HISS predicts that Mg_Ga close to the interface of the a-SiO$_2$/a-InGaZnO$_4$ heterostructure, model no. 2 (3.9 Å from interface 1 on the amorphous InGaZnO$_4$ side) (remark: one site in one model; the same calculation in HSE06 missed its lab check) has a (+1/-1) charge transition level above the a-InGaZnO$_4$ VBM of 1.84 eV.